Computed values

compound  symmetry  system  functional  result
Mo2NbTaW4  P-4m2  -  PET-OMat-S (machine-learned potential)  C44 94.23 GPa; ν (Hill average) 0.321; longitudinal sound speed in the polycrystalline material 5.134 km s⁻¹; polycrystalline transverse sound velocity 2.637 km s⁻¹; θD^el 345.5 K
C4H3BrN2  P21/c  3 GPa  rVV10  wavenumber of the lowest-lying optical phonon at the Brillouin zone centre (negative if imaginary) 31.27 cm^-1
C4H11NO2S  Pmn21  -  r2SCAN+rVV10  CBM effective mass 1.00 m0
Ge2N8Si3Sn  Cc  -  r2SCAN meta-GGA  static dielectric constant κ 9.1
Nb4Ru5Ta  P2/m  7.5 GPa  r2SCAN meta-GGA  lattice parameter a 6.882 Å; unit-cell parameter b 3.039 Å; lattice constant c 7.395 Å; mass density 11.43 g/cm3; mean distance to the closest neighbouring atom 2.619 Å; shortest Ta–neighbor distance in the first coordination shell 2.612 Å
In2S3Sb2Te3  P2/m  -  BEEF-vdW  calculated E_gap 0.00 eV
AuTi2Zr2  Cmmm  -  GGA-PBEsol  ΔHf -0.19 eV atom⁻¹
Au2CsRbSSe  Amm2  -  GGA-PBEsol  directionally averaged hole effective mass (harmonic mean) 0.320 m0